Simulation summary

Formula; Symmetry; System; Functional; Remark; Result
lithium manganese chloride LiMnCl3; #148; -; PBEsol; -; "shear modulus (Hill average) 15.45 GPa; Young's modulus (Hill average) 40.47 GPa; elastic constant C11 59.07 GPa; elastic constant C12 26.99 GPa; elastic constant C13 22.74 GPa; elastic constant C33 56.05 GPa"
ordered W0.75Mo0.25N; #31; (110) surface plane, 8.1 Å thick film; PBEsol; -; surface energy 1.9 J/m²
La-Ag-Cu-Al compound La2Ag3CuAl4; #115; La_Al× defect (site 1 of 3), 40-atom cell, μ_i = μ_i(pure element); HSE06; doubtful: it includes the strain energy of another functional's geometry; formation energy 1.2 eV
Mg-Pt-Al compound MgPt2Al; #139; -; LAK; -; density of states within about 0.4 eV of the Fermi level 0.262 states/eV per atom
strontium palladium telluride SrPdTe; #194; I_Te defect, substituted fraction x = 1/18; optB88-vdW; doubtful: it includes the strain energy of another functional's geometry; substitution energy 1.1 eV
Pt-Mn compound PtMn; #123; -; AM05; doubtful: the run may have ended in a false, metastable or unconverged electronic or spin state; density of states within about 0.4 eV of the Fermi level 0.659 states/eV per atom
ordered Mg0.2Zn0.8O; #160; -; BEEF-vdW; -; formation energy -1.7 eV per atom
Y-Pd-Ga compound YPd4Ga8; #139; -; PET-OMat-S (machine-learned potential); -; bulk modulus 101 GPa